First-principles data

crystal  symmetry  method  calculated band gap [eV]
Cu2CdSnTe2S2  Fmm2  r2SCAN+rVV10  0.00
cubic double perovskite barium zinc tungstate  -  r2SCAN  3.43